CsRb2Na3As2 (cesium rubidium sodium arsenide) [No. 166] by r2SCAN (remark: doubtful: the cell and its end members may not have kept one structure) → mixing energy relative to Cs3Na3As2 and Rb3Na3As2 in the R-3m structure -11.73 meV atom⁻¹
Cs2RbNa3As2 (cesium rubidium sodium arsenide) [No. 166] by N12-SX (remark: doubtful: the cell and its end members may not have kept one structure) → mixing energy relative to Cs3Na3As2 and Rb3Na3As2 in the R-3m structure 17.88 meV atom⁻¹